{"formula": "Ba4RhO6", "sg": "R-3c, #167", "xc": "r²SCAN", "gap slope with pressure [meV/GPa]": -10.7, "calculated gap slope with log volume [eV]": 0.91, "calculated least direct gap slope with log volume [eV]": 0.77, "log moment slope with log volume": 0.32, "hydrostatic bulk modulus [GPa]": 85.3}